DFT results

Compound & Symmetry & Case & Theory & Result \\
\hline
GaAlSb2 & P-4m2 & Sb 3d core level, reference: antimony, in space group 166 & DFT (r2SCAN) & VBM-referenced binding energy (BE) 527.56 eV; binding energy shift ΔE$_{B}$ -0.64 eV; core-level shift excluding final-state screening -1.10 eV; core-level shift due to final-state effects 0.45 eV \\
orthorhombic GeS & Pnma & S 2p core level, reference: 2H-TaS2, in space group 194 & DFT (r2SCAN) & VBM-referenced binding energy (BE) 161.47 eV; binding energy shift ΔE$_{B}$ 0.66 eV; core-level shift excluding final-state screening 0.54 eV; core-level shift due to final-state effects 0.12 eV \\
monoclinic Ba$_{2}$TiO$_{4}$ & - & O 1s core level & hybrid DFT (HSE06) & VBM-referenced binding energy (BE) 526.02 eV \\
rhombohedral Ag$_{3}$NSeO$_{3}$ & R3c & Se 3d5/2 core level & hybrid DFT (HSE06) & VBM-referenced binding energy (BE) 57.30 eV \\
Zn2PN3 & Cmc21 & N 1s core level & hybrid DFT (HSE06) & VBM-referenced binding energy (BE) 395.30 eV \\
hexagonal Ba$_{5}$Ru$_{2}$O$_{10}$ & P6$_{3}$/mmc & O 1s core level & hybrid DFT (HSE06) & VBM-referenced binding energy (BE) 526.82 eV \\
orthorhombic Ca$_{2}$CuO$_{3}$ & Immm & Ca 2p3/2 core level & hybrid DFT (HSE06) & VBM-referenced binding energy (BE) 343.32 eV \\
cation-ordered rock-salt Li$_{3}$NbO$_{4}$ & - & Nb 3d5/2 core level & hybrid DFT (HSE06) & VBM-referenced binding energy (BE) 202.68 eV \\
cubic Zn$_{3}$BeTe$_{4}$ & P$\bar{4}$3m & Be 1s core level, reference: beryllium, in space group 194 & DFT (r2SCAN) & VBM-referenced binding energy (BE) 112.57 eV; binding energy shift ΔE$_{B}$ 0.77 eV; core-level shift excluding final-state screening 0.67 eV; core-level shift due to final-state effects 0.10 eV \\
cubic ordered Ga$_{0.875}$Al$_{0.125}$Sb & F$\bar{4}$3m & Al 2p core level, reference: aluminium, in space group 225 & DFT (r2SCAN) & VBM-referenced binding energy (BE) 72.98 eV; binding energy shift ΔE$_{B}$ 0.28 eV; core-level shift excluding final-state screening -0.04 eV; core-level shift due to final-state effects 0.32 eV \\
pyrochlore Lu$_{2}$Ti$_{2}$O$_{7}$ & - & Ti 2p core level, reference: titanium, in space group 194 & DFT (r2SCAN) & VBM-referenced binding energy (BE) 455.43 eV; binding energy shift ΔE$_{B}$ 1.63 eV; core-level shift excluding final-state screening -0.17 eV; core-level shift due to final-state effects 1.80 eV \\
tetragonal AgMg$_{2}$GaTe$_{4}$ & I$\bar{4}$2m & Ag 3d5/2 core level & hybrid DFT (HSE06) & VBM-referenced binding energy (BE) 365.23 eV \\
AgSnO(AsO₄) & C2/c, no. 15 & Ag 3d XPS peak, reference: silver, in space group 225 & DFT (r2SCAN) & VBM-referenced binding energy (BE) 366.62 eV; binding energy shift ΔE$_{B}$ -1.68 eV; core-level shift excluding final-state screening -3.68 eV; core-level shift due to final-state effects 2.00 eV \\
β-GaS & P63/mmc & Ga 2p core level, reference: gallium, in space group 64 & DFT (r2SCAN) & VBM-referenced binding energy (BE) 1117.09 eV; binding energy shift ΔE$_{B}$ 0.69 eV; core-level shift excluding final-state screening -0.34 eV; core-level shift due to final-state effects 1.04 eV \\
cubic Mg$_{2}$Si & - & Si 2p3/2 core level & hybrid DFT (HSE06) & VBM-referenced binding energy (BE) 98.26 eV \\
rhombohedral ordered Mg$_{0.5}$Cd$_{0.5}$Te & R3m & Te 3d5/2 core level & hybrid DFT (HSE06) & VBM-referenced binding energy (BE) 568.68 eV \\